monoclinic Pt4Rb2S5Se (Cm) | GGA-PBEsol | excess enthalpy over a mechanical mixture of R-3m RbPt2Se3 and R-3m RbPt2S3: 2.061 meV/atom